{"compound": "Zr(NMe2)4 adsorbed on hydroxylated monoclinic HfO2(-111), with 2.3 terminal OH and 2.3 bridging OH per nm²", "system": "coverage 0.76 per nm², reacted: split into ZrC6H18N3 (on Hf and O) and C2H7N (with H from the surface, unbound), 1 Zr-N bond opened", "method": "RPBE-D3//r²SCAN+rVV10", "remark": "not checked against measurements; other products may be lower", "reactive chemisorption energy, gas-phase reference (negative = exothermic) [eV]": -3.46}
{"compound": "OH-terminated amorphous SiO2 (4.1 OH nm⁻²)", "system": "reaction O-H* + MoO2Br2 → O-MoO2Br* + HBr at a full inhibitor layer of bis(dimethylamino)dimethylsilane (bound by SiMe2(NMe2)2 + H* → SiC4H12N* + C2H7N; 2.1 per nm²), less one molecule per cell,, 1.45 nm² surface unit cell", "method": "optB88-vdW//r²SCAN+rVV10", "remark": "not checked against measurements; a higher saddle may lie on the way; an unconfirmed saddle; one patch of a glass that a learned potential made; the reference layer relaxed to a lower form; the slab has a lower form", "transition-state energy relative to the separated reactants [eV]": -0.08, "activation barrier from the adsorbed state [eV]": 0.68, "increase in TS energy caused by the inhibitor, relative to the uninhibited surface, each at its best site [eV]": -0.09}
{"compound": "Cl atom transfer from adsorbed SiClF2 to the Si-terminated C54-TiSi2(111) surface, leaving SiF2*", "method": "rev-vdW-DF2", "remark": "not checked against measurements", "ΔE_rxn (species adsorbed separately) [eV]": 0.20}
{"compound": "α-Al2O3", "space_group": "R-3c", "system": "Ba on Al's site, charge -1, Ba relaxed off the site", "method": "r²SCAN + T-matrix", "remark": "not checked against measurements; the defect's scattering is probably a little low; a weak resonance can come from the cell's size", "ν_res for phonon scattering [THz]": 3.9}
{"compound": "wurtzite AlN", "space_group": "#186", "system": "Si_Al defect, charge 0, spin 1/2, about Cs symmetry, nucleus: Al with 4 N at 1.87 to 1.90 Å, 3.13 Å from the atom with the most spin, mean of 2 alike", "method": "DD-PBE0 on HSE06 geometries", "remark": "this charge is never the stable one", "²⁷Al quadrupolar coupling constant [MHz]": -2.36, "N↑ − N↓ in the atom's Voronoi cell [electrons]": 0.013}
{"compound": "amorphous In-Ga-Zn oxide (In:Ga:Zn = 1:1:2)", "system": "O atom (neighbours Ga at 1.82 Å (which has 4 O), Zn at 1.93 Å (4 O), In at 2.29 Å (6 O)), defect-free, quenched sample 4, 1 eV broadening, energy scale calibrated to ZnO's measured peak", "method": "r²SCAN with a full core hole", "remark": "not checked against measurements; a learned potential made the glass", "oxygen K-edge photoabsorption cross section at peak 1 of 2 [Mb]": 1.06, "O K-edge XANES peak height (absolute cross section, 2nd of 2 peaks) [Mb]": 0.40}
{"compound": "Ru(0001) with a quarter monolayer of atomic oxygen adsorbed at hcp hollows in a (2×2) arrangement", "system": "Cl atom (bonded to 3 Ru of the surface; one of 2 alike) of reacted PCl3 (split into ClP (on O and Ru) and 2 × Cl (on Ru)), coverage = 0.99/nm2", "method": "RPBE ΔSCF on r²SCAN+rVV10 geometries", "remark": "not checked against measurements; other products may be lower", "BE(Cl 2p3/2) + Φ(adsorbate-free surface) − BE(Cl 2p3/2, Cl bonded to P in PCl3 gas) [eV]": -2.76}
{"compound": "3C-CSi", "system": "B_C-B_C, energetically preferred configuration in each charge state", "method": "hybrid DFT (HSE06)", "remark": "not checked against measurements", "lowest diagonal component of the elastic dipole tensor in its principal axes, for charge state -1 and a Fermi level at the valence band edge (positive if it swells the crystal) [eV]": 5.9, "intermediate principal double-force moment of the defect (elastic dipole, positive = expansive), charge -1, Fermi level at the top of the valence band [eV]": 18.2, "largest principal elastic dipole component, q = -1, Fermi level referenced to and set at the VBM (positive sign for lattice dilation) [eV]": 18.3}
{"compound": "aqueous conversion of [WO4]²⁻ to [WO2(C3H2O4)(OH)2]²⁻ by uptake of one neutral C3H4O4 molecule", "system": "ligand, in any protonation state: malonate", "method": "ωB97M-V/SMD//B3LYP-D4 with no outer waters", "remark": "not checked against measurements, and ωB97M-V/SMD's mean absolute error on binding constants is 8.1 log units", "log K value for the reaction at 25 °C": 8.7, "standard Gibbs free energy change for the reaction at 25 °C [kJ/mol]": -49.9}
{"compound": "reaction IrBr(CO)2(g) + e⁻ → IrBr(CO)⁻(g) + CO(g)", "method": "CCSD(T)//ωB97X-D3(BJ)", "remark": "not checked against measurements", "thermochemical onset at 0 K [eV]": -0.86}
{"compound": "second transition state in the aqueous cleavage of the Al-O bond of Al(OH)2(H2O)-OSi(OH)3 (a cluster model of a silicate of Al) by H2O2 (keeping its O-O bond)", "system": "3 further explicit waters, etchant at 1 mol/L, a path on which the metal first binds the new group; at this point: H transfer", "method": "B3LYP-D4/C-PCM", "internuclear distance of the scissile Al–O bond to the leaving group [Å]": 1.738, "imag. freq. (abs. value) [cm^-1]": 88}
{"compound": "Ga-doped wurtzite Al0.75Sc0.25N with Ga on 16.7% of cation sites", "system": "(0001) film, equibiaxial strain +2%, one SQS realization, cell contents Al28Sc12Ga8N48", "method": "r²SCAN+rVV10", "average volume per cation [Å3]": 23.22, "axial ratio c/a": 1.503, "average internal structural parameter u": 0.3979, "mean of the two in-plane normal stresses (positive in tension) [GPa]": 6.4}